Calculated properties

Q: What does DFT (PBEsol) give for FeNi5 (space group Pmmm) (remark: without LO-TO splitting)?
A: The top zone-centre optical mode is 297 cm^-1.

Q: What does HSE06 hybrid DFT give for a slab cut parallel to the (10-10) plane of Ti2ZnN (t ≈ 13 Å, outermost Ti atoms replaced with Zr)?
A: The theoretical bandgap is 0.00 eV.

Task: estimate the DFT-LDA result for a Hg substitutional on Sc in cubic strontium scandate (SrSc2O4) (space group No. 227) (1 in 8).
Answer: total magnetic moment per cell 0.971 μ_B and maximum spin magnetic moment on a single atom 0.189 μ_B

Q: What does DFT (PBEsol) give for the (100) surface of AgCuAl2Se4 (space group I-42m) (11.2 Å film)?
A: The ionization energy is 5.52 eV.

Q: What does PET-OMAD-S (machine-learned potential) give for Ca4N2ClI (space group R-3m)?
A: The minimum optical phonon frequency ω_min at the Γ point (imaginary modes negative) is 68.74 cm^-1.

Q: What does r2SCAN meta-GGA give for a neutral N vacancy (V_N) (site 1 of 4) in Al3N2P (space group No. 8) (periodic cell with 36 atoms) (remark: doubtful)?
A: The total magnetic moment per cell is 0.333 μ_B and the maximum spin magnetic moment on a single atom is 0.020 μ_B.

Q: What does r2SCAN meta-GGA give for a (11-20)-oriented surface of HfV3C4 (space group No. 166) (thickness t = 6.0 Å)?
A: The electronic DOS in a window of about ±0.2 eV centered on the Fermi energy is 0.502 states/eV per atom.

Task: estimate the BEEF-vdW result for a neutral Sb-on-In antisite (Sb_In) (site 7 of 8) in In4P2AsSb (space group No. 6) (periodic cell with 32 atoms) (remark: doubtful).
Answer: total magnetic moment per cell 0.109 μ_B and maximum spin magnetic moment on a single atom 0.012 μ_B

Q: What does r²SCAN+SOC give for a slab cut parallel to the (0001) plane of Pt2Au (t_film ≈ 14 Å, surface ∥ parent {111}_cubic, outermost Pt → Ni)?
A: The magnetization M is 0.30 μ_B/atom.

Task: estimate the HSE06 hybrid DFT result for the (11-20) surface of CrTi2ZrN4 (space group R3m) (6.1 Å film).
Answer: maximum spin magnetic moment on a single atom 3.200 μ_B

Q: What does PET-MAD-S 1.6 (machine-learned potential) give for a neutral C vacancy (V_C) (site 1 of 7) in Hf3Ta4C7 (space group No. 1) (42-site supercell, all Δμ = 0 relative to the elemental phases)?
A: The ΔEf is 1.10 eV.

Q: What does PET-OMat-S (machine-learned potential) give for Na2SnICl3 (space group Amm2)?
A: The bulk elastic modulus is 14 GPa.

Q: What does HSE06 hybrid DFT give for Ni at the Pt position (Ni_Pt) in cubic Laves phase LaPt2 (1/16 substitution)?
A: The substitution energy E_sub is 1.25 eV.

Task: estimate the DFT (PBEsol) result for the (100) surface of BaSr2RhO5 (space group Immm) (5.7 Å film).
Answer: magnetization M 0.18 μ_B/atom

Task: estimate the HSE06 hybrid DFT result for K2Hg2SO3Cl4 (space group P21/m).
Answer: theoretical largest eigenvalue gap in the neighborhood of the Fermi level 3.626 eV and theoretical energy separation between the highest filled and lowest empty states 3.626 eV

Q: What does PET-OMAD-S (machine-learned potential) give for P at the C position (P_C) in Nb2CN (space group No. 194) (1/8 substitution)?
A: The substitution energy E_sub is -0.13 eV.

Task: estimate the r2SCAN meta-GGA result for a neutral Si vacancy (V_Si) (site 1 of 8) in Sn3Ge3Si8 (space group No. 1) (42-site supercell, all Δμ = 0 relative to the elemental phases) (remark: doubtful: it includes the strain energy of another functional's geometry).
Answer: ΔEf 3.44 eV

Q: What does DFT (PBEsol) give for a neutral Sr vacancy (V_Sr) in Sr3MgO (space group No. 221) (40-site supercell, all Δμ = 0 relative to the elemental phases) (remark: doubtful)?
A: The ΔEf is 1.23 eV.

Task: estimate the r2SCAN meta-GGA result for TiTaRu6 (space group No. 123).
Answer: lattice parameter a 3.836 Å and unit-cell parameter c 7.774 Å

Q: What does EAM (force field) give for FeCu2Pt2Pd4 (space group Imm2)?
A: The transverse elastic wave velocity in the polycrystal is 2.097 km s⁻¹ and the θD^el is 294.5 K.

Task: estimate the PET-OMAD-S+D3(BJ) (machine-learned potential) result for Mg2SeI2 (space group P-3m1).
Answer: volume 25.9 Å^3/atom

Q: What does HSE06+D3(BJ) give for a neutral S-on-Se antisite in HfZr2S4Se2 (space group P-3m1) (36-atom cell)?
A: The theoretical largest eigenvalue gap in the neighborhood of the Fermi level is 1.266 eV and the theoretical energy separation between the highest filled and lowest empty states is 1.266 eV.

Q: What does PET-OMat-S (machine-learned potential) give for a (001)-oriented surface of CrP4 (space group No. 15) (thickness t = 10.6 Å)?
A: The E_surf is 0.74 J/m2.

Q: What does r²SCAN+rVV10 give for the neutral Li self-interstitial (Li_i) in Li2TlMnBr6 (space group No. 2) (periodic cell with 30 atoms)?
A: The total magnetic moment per cell is 13 μ_B and the maximum spin magnetic moment on a single atom is 4.332 μ_B.

Task: estimate the HLE16 result for Sn substituting for Ga (site 4 of 4) in Ga4Al2BP7 (space group R3m) (1 in 16).
Answer: theoretical largest eigenvalue gap in the neighborhood of the Fermi level 1.126 eV and theoretical energy separation between the highest filled and lowest empty states 0.000 eV

Task: estimate the BEEF-vdW result for a (110)-oriented surface of CoCuInBi (space group No. 26) (thickness t = 12.9 Å).
Answer: work function Φ 4.37 eV

Task: estimate the DFT-LDA result for a (10-10)-oriented surface of Mg3ZnAl3Ge2 (space group No. 189) (thickness t = 5.8 Å).
Answer: electronic DOS in a window of about ±0.2 eV centered on the Fermi energy 0.546 states/eV per atom

Q: What does HSE06 hybrid DFT give for a neutral B vacancy in TaFeB4 (space group P6/mmm) (24-atom cell, from the pure elements) (remark: doubtful: it includes the strain energy of another functional's geometry)?
A: The ΔEf is 0.68 eV.

Task: estimate the DFT (PBEsol) result for Mg4Pt4ZnIn3 (space group P-43m) (remark: doubtful).
Answer: enthalpy of mixing ΔH_mix from the F-43m end members MgPtIn and MgPtZn 12.32 meV/atom

Q: What does WC give for a (100)-oriented surface of CoIn5 (space group No. 140) (thickness t = 6.9 Å) (remark: doubtful: it includes the strain energy of another functional's geometry)?
A: The E_surf is 0.72 J/m2.

Task: estimate the HSE06 hybrid DFT result for a 2D form of ordered GeSe0.5Te0.5 (space group No. 26) (layer count 1).
Answer: ionization energy 4.53 eV

Task: estimate the DFT (PBEsol) result for Al substituting for Si (site 1 of 4) in WMoSi4C6 (space group P3m1) (1 in 16).
Answer: electronic DOS in a window of about ±0.4 eV centered on the Fermi energy 0.302 states/eV per atom